| Compound | Space group | System | Method | Result |
|---|---|---|---|---|
| ordered Hg$_{0.5}$Zn$_{0.5}$O | P$\bar{4}$m2 | - | optB86b-vdW | net magnetic moment μ 0.00 Bohr magnetons per atom |
| TaMo$_4$ | I4/mmm | - | DFT-r2SCAN | ⟨ε$_2$^inter⟩ (λ = 800–2500 nm) 48.1; mean absorption cross section per unit volume of a small sphere in water at wavelengths from 700 to 1350 nm 3.7 μm² per μm³; mean absorption cross section per unit volume of a small sphere in water at wavelengths from 400 to 700 nm 9.7 μm² per μm³ |
| clinopyroxene NaInGe$_2$O$_6$ | - | - | DFT-r2SCAN | mass density 5.01 g/cm3; energy above the convex hull of competing phases -18 meV/atom; energy of cohesion 4.74 eV per atom |
| LiBaAuSb2 | P4/nmm, tetragonal | pair: Au Li | a learned potential | minimum energy cost of exchanging two atoms (MLIP) -0.43 eV; ML-potential energy of the most stable other small-cell ordering relative to this one -50 meV/atom |
| ZrRuSb | F$\bar{4}$3m | - | DFT-r2SCAN | plasma energy ħω_p (r2SCAN) 4.10 eV; electrical resistivity of a square nanowire 8 nm wide at 300 K (r2SCAN) 74.6 micro-ohm cm; Ziman resistivity ρ$_e$-ph at T = 77 K (r²SCAN) 10.64 micro-ohm cm; phonon-limited (1/ρ)(dρ/dT) at T = 300 K from r2SCAN 0.36 % per K; τ$_{Drude}$ (300 K, r2SCAN) 4.6 fs; maximum-to-minimum directional resistivity ratio from the r²SCAN functional 1 |
| In$_3$PO$_4$ | P6$_3$ | - | DFT-HSE06 | calculated E$_g$^dir 1.87 eV |
| TiBr2Cl4 | P1 | - | DFT-HSE06 | calculated E$_g$^dir 2.29 eV |
| HgZnCl4 | I-4 | - | r²SCAN+rVV10 | mean refractive index change per unit pressure 47.38 10⁻³ per GPa; maximum acousto-optical figure of merit n⁶p²/(ρv³) for longitudinal sound waves 129.52 10⁻¹⁵ s³/kg; max. Brillouin FOM (n⁷p²/ρv) 860.7 10⁻⁹ m² s/kg |